* perovskite-type SrTiO₃, (001) film at +1% biaxial strain, space group Ima2, pseudocubic axes a ≤ b: GGA-PBEsol (remark: not checked against measurements) unit cell parameter a 3.932 Å, b 3.932 Å, unit cell parameter c 3.857 Å, volume per f.u. 59.63 Å³, average inter-octahedral bond angle at the shared anions 169.4 deg
* gas-phase reaction SiMe3(NHSiMe3) + HF → SiMe3F + SiMe3(NH2): r2SCAN-D4//PBE0-D3(BJ) (remark: not checked against measurements) heat of reaction at 298 K (ΔH, negative if exothermic) -85.1 kJ/mol
* ligand exchange reaction [CdCl(H₂O)₅]⁺ + Cl⁻ → [CdCl₂(H₂O)₄] + H₂O in water: r2SCAN-D4/SMD//B3LYP-D4 with no outer waters (remark: the same calculation in ωB97M-V/SMD missed its lab check; the method's mean absolute error on like measurements is 8.8 log units) base-10 logarithm of the binding constant K at 25 °C 8.6
* amorphous InGaZnO4, Ga atom (bonded to 4 O; 2.23 Å from the defect) at an O vacancy (charge +2; the missing O was bonded to 1 In, 2 Ga and 1 Zn; nearest metals Ga at 2.2 Å, Ga at 2.2 Å, In at 2.3 Å, Zn at 2.7 Å and In at 3.3 Å): HSE06 on r2SCAN geometries (remark: such values missed their lab check; a learned potential made the glass) nuclear quadrupole coupling constant C_Q of ⁷¹Ga -7.0 MHz
* amorphous In-Ga-Zn-O (In:Ga:Zn = 2:1:1), O atom (bonded to 2 In and 2 Zn; 2.57 Å from the defect) at an O vacancy holding one H (charge -1; as H on metal; the missing O was bonded to 1 In, 1 Ga and 2 Zn; nearest metals In at 1.8 Å, Zn at 2.0 Å, Zn at 2.3 Å, Ga at 2.7 Å and Ga at 3.5 Å): r²SCAN (remark: such values missed their lab check; a learned potential made the glass; it may ionize in a larger cell; metals trap two of the electrons, and in HSE06 such forms are almost never as stable as charge +1) ¹⁷O QCC (C_Q) 2.17 MHz, electric-field-gradient (EFG) asymmetry η 0.32
* InP (indium phosphide), pair made of P-site S and P-site C, charge 0, Cs symmetry, atom: the defect's C, with 4 In as neighbours: r²SCAN single-atom spring constant k_max along the stiffest direction with all other atoms clamped 12.6 eV/Å², self-force constant along the middle principal axis with the rest of the lattice frozen 11.9 eV/Å², smallest eigenvalue of the on-site force-constant matrix with all other atoms held fixed 10.9 eV/Å²
* gas-phase reaction Sn(hmds)2 + HF → SnF(hmds) + SiMe3(NHSiMe3), hmds: bis(trimethylsilyl)amido: transition-state theory on ωB97M(2)//PBE0-D3(BJ) (remark: not checked against measurements; the reactants first form a complex; the barrier from the reactants' complex may be much higher) log10 of the reaction frequency per molecule (s⁻¹) in 100 Pa of co-reactant at 200 °C 5.3, log10 of the reaction frequency per molecule (s⁻¹) in 100 Pa of co-reactant at 300 °C 4.8, log10 of the reaction frequency per molecule (s⁻¹) in 100 Pa of co-reactant at 400 °C 4.4
* single Mo-for-S substitution in a freestanding 2H-MoS₂ monolayer strained in plane to εxx = εyy = −2%: r2SCAN+rVV10 (remark: such values missed their lab check) ε(0/+1) − Ev 0.50 eV, donor ionization energy (0/+1) 1.53 eV, vacuum-referenced (+1/0) charge transition level -5.61 eV, acceptor ionization energy (-1/0) 1.49 eV, Ec − ε(-1/0) 0.54 eV, vacuum-referenced (0/-1) charge transition level -4.62 eV
* a 4-layer stack of WSi2N4 in AbBcBbA BcCaCcB CaAbAaC AbBcBbA stacking, sites lettered from the bottom, anions in capitals: r2SCAN+rVV10 (remark: not checked against measurements) site-averaged electrostatic potential difference φ_2 − φ_1 (layers indexed bottom to top) 135.3 mV, net electron transfer from layer 1 to the overlying layer 2 -2.68 ×10¹² cm⁻², site-averaged electrostatic potential difference φ_3 − φ_2 (layers indexed bottom to top) 134.4 mV, net electron transfer from layer 2 to the overlying layer 3 -2.71 ×10¹² cm⁻², site-averaged electrostatic potential difference φ_4 − φ_3 (layers indexed bottom to top) 127.9 mV, net electron transfer from layer 3 to the overlying layer 4 -2.68 ×10¹² cm⁻²
* Si (silicon), pair made of S at a substitutional site and C at a substitutional site, charge +1, spin 1/2, about C3v symmetry, nucleus: C with 3 Si at 1.91 Å, part of the defect and with the most spin: PBEsol on HSE06 geometries (remark: sensitive to the k-mesh; rough, as it's sensitive to the k-mesh) isotropic ¹³C hyperfine coupling constant 22.2 MHz, b(¹³C) (where A∥ = a + 2b) 16.5 MHz
* β-silicon nitride, Si-site Mn, q = -2, S = 5/2, without phonon–carrier scattering, orientational average: r2SCAN + T-matrix and Boltzmann transport (remark: this method missed its lab check on dopants that give free carriers; the defect's scattering is probably a little low; leaves out scattering by the defect's spin or reorientation; may not be converged in the phonon mesh; rough, as it's largely extrapolated to long waves; this method makes the pure crystal's conductivity far too high) lattice part of the thermal conductivity at 300 K with 1 × 10²¹ defects per cm³ 28.4 W/(m K)
* wurtzite Al₀.₆₇Sc₀.₃₃N(0001) film sandwiched between two Al(111) electrodes under short-circuit boundary conditions, 8 cation planes thick, ordered alloy with zigzag chains of the rarer cation, fcc Al strained to fit the film, abrupt single-domain model, with 1/3 H added for each outermost cation at its top interface, polarized toward the top interface: TASK on r2SCAN+rVV10 geometries (remark: the same calculation in HSE06 missed its lab check; an electrode reconstructed) Schottky barrier for electrons ΦBn (P away from the contact) 1.16 eV, EC − EF at the interface that the polarisation points towards 1.26 eV, EF − EV at the interface that the polarisation points away from 2.76 eV, Schottky barrier for holes ΦBp (P toward the contact) 2.66 eV